DFT results

compound & symmetry & method & remark & E_form [eV/atom] & experiment \\
\hline
Y2ZrNiCu2Al3 & Amm2 & r²SCAN+rVV10 & - & -0.52 & - \\
NbS2 & P63/mmc, #194 & HSE06+D3(BJ) & - & -1.25 & NbS2 (phase not stated): formation enthalpy = -356 kJ/mol, or -1.23 eV/atom (298.15 K) \\
CaS2 & Immm, #71 & DFT-HSE06 & - & -1.38 & - \\
SnC3Si6 & Cm, #8 & LAK & doubtful: it includes the strain energy of another functional's geometry & 0.37 & - \\